## FeC6H2O4N2·2H2O (P-1)
r²SCAN+rVV10 results
mean phonon frequency (Fe): 200 cm-1
mean phonon frequency (C): 914 cm-1
mean phonon frequency (O): 468 cm-1
mean phonon frequency (N): 730 cm-1
mean phonon frequency (H): 1671 cm-1

## K2GeF6 (No. 164)
r2SCAN results
mean phonon frequency (K): 121 cm-1
mean phonon frequency (Ge): 311 cm-1
mean phonon frequency (F): 315 cm-1

## Mg2CoCr3S8 (R-3m)
r2SCAN results
mean phonon frequency (Mg): 268 cm-1
mean phonon frequency (Co): 232 cm-1
mean phonon frequency (Cr): 239 cm-1
mean phonon frequency (S): 271 cm-1

## BaAgAuS2 (Cmme)
r2SCAN results
mean phonon frequency (Ag): 64 cm-1
mean phonon frequency (Ba): 72 cm-1
mean phonon frequency (Au): 73 cm-1
mean phonon frequency (S): 205 cm-1

## MgSnBi2 (No. 122)
r²SCAN+rVV10 results
mean phonon frequency (Mg): 214 cm-1
mean phonon frequency (Sn): 120 cm-1
mean phonon frequency (Bi): 73 cm-1

## InGeF7 (P21)
r2SCAN results
mean phonon frequency (In): 176 cm-1
mean phonon frequency (Ge): 317 cm-1
mean phonon frequency (F): 330 cm-1

## BaAg2Se2 (No. 62)
r²SCAN+rVV10 results
mean phonon frequency (Ag): 82 cm-1
mean phonon frequency (Ba): 77 cm-1
mean phonon frequency (Se): 127 cm-1

## BaAg2MnS4 (No. 23)
r2SCAN results
mean phonon frequency (Ag): 77 cm-1
mean phonon frequency (Ba): 80 cm-1
mean phonon frequency (Mn): 192 cm-1
mean phonon frequency (S): 199 cm-1